Computed values

r2SCAN+rVV10 predicts that Cl4Ga [C2/m] has a field gradient Vzz (Ga) of -10.6 ×10²¹ V/m², a field gradient's asymmetry (Ga) of 0.82, a quadrupole coupling size (Ga) of 43.8 MHz and a highest NQR line (Ga) of 24.2 MHz.
r2SCAN gives Ag11Al4Mg9 [Cmmm] a field gradient Vzz (Al) of 1.00 ×10²¹ V/m², a field gradient's asymmetry (Al) of 0.37, a quadrupole coupling size (Al) of 3.56 MHz and a highest NQR line (Al) of 1.04 MHz.
r2SCAN gives CsHgRhF6 [P312] a field gradient Vzz (F) of 12.4 ×10²¹ V/m² and a field gradient's asymmetry (F) of 0.78.
r2SCAN gives B2Ir2Tb [Fddd] a field gradient Vzz (B) of 1.41 ×10²¹ V/m², a field gradient's asymmetry (B) of 0.93, a quadrupole coupling size (B) of 1.38 MHz and a highest NQR line (B) of 0.783 MHz.
r2SCAN gives CHfSnTi [P-3m1] a field gradient Vzz (Hf) of 10.1 ×10²¹ V/m², a field gradient's asymmetry (Hf) of 0.00, a quadrupole coupling size (Hf) of 826 MHz, a highest NQR line (Hf) of 177 MHz, a field gradient Vzz (Ti) of 1.98 ×10²¹ V/m² and a field gradient's asymmetry (Ti) of 0.00.
r2SCAN+U gives Ba3CaFe2O9 [P63/mmc] a field gradient Vzz (Ca) of 0.39 ×10²¹ V/m², a field gradient's asymmetry (Ca) of 0.00, a quadrupole coupling size (Ca) of 0.380 MHz, a highest NQR line (Ca) of 0.081 MHz, a field gradient Vzz (Fe) of -0.24 ×10²¹ V/m² and a field gradient's asymmetry (Fe) of 0.00.
r2SCAN+U gives NiO6Pb2Te [Fm-3m] a field gradient Vzz (Te) of 0.074 ×10²¹ V/m², a field gradient's asymmetry (Te) of 0.00, a field gradient Vzz (O) of 11.6 ×10²¹ V/m², a field gradient's asymmetry (O) of 0.00, a quadrupole coupling size (O) of 7.16 MHz and a highest NQR line (O) of 2.15 MHz.
r2SCAN gives AgZnGa2 [C2/c] a field gradient Vzz (Ag) of -5.63 ×10²¹ V/m², a field gradient's asymmetry (Ag) of 0.23, a field gradient Vzz (Zn) of -3.51 ×10²¹ V/m², a field gradient's asymmetry (Zn) of 0.70, a quadrupole coupling size (Zn) of 10.3 MHz and a highest NQR line (Zn) of 2.88 MHz.
r2SCAN+rVV10 gives W(BO3)2 [C2/m] a field gradient Vzz (W) of 13.4 ×10²¹ V/m², a field gradient's asymmetry (W) of 0.15, a field gradient Vzz (B) of 2.63 ×10²¹ V/m², a field gradient's asymmetry (B) of 0.04, a quadrupole coupling size (B) of 2.58 MHz and a highest NQR line (B) of 1.29 MHz.
r2SCAN+rVV10 gives Au3Sb3Sn [P-1] a field gradient Vzz (Sn) of -9.38 ×10²¹ V/m² and a field gradient's asymmetry (Sn) of 0.37.
r2SCAN predicts that MgY3Zn8 [R3m] has a field gradient Vzz (Mg) of -0.16 ×10²¹ V/m², a field gradient's asymmetry (Mg) of 0.00, a quadrupole coupling size (Mg) of 0.759 MHz and a highest NQR line (Mg) of 0.228 MHz.
r2SCAN predicts that Pd3RhZr8 [P4/mmm] has a field gradient Vzz (Rh) of -3.92 ×10²¹ V/m² and a field gradient's asymmetry (Rh) of 0.00.